{"formula": "3R-molybdenum disulfide", "case": "Si dopant on a Mo site (Si_{Mo})", "xc": "DD-RSH-CAM", "classical barrier for nonradiative electron capture in the -1 charge state [eV]": 1.06}